Computed values

Crystal, System, Method, Remark, Energy of the transition state relative to the gas-phase reactant [eV]
the reaction H2O2* → 2 OH* on Rh(111) precovered with 6.0 Cl per nm², 1.01 nm² cell, r²SCAN+rVV10//rev-vdW-DF2, the same calculation in rev-vdW-DF2 missed its lab check on clean surfaces' barriers; the saddle has no imaginary mode on a rigid slab; any barrier to entering the layer is left out; the saddle is mainly another motion than the bond's breaking; the slab's lower magnetic state isn't used, -0.75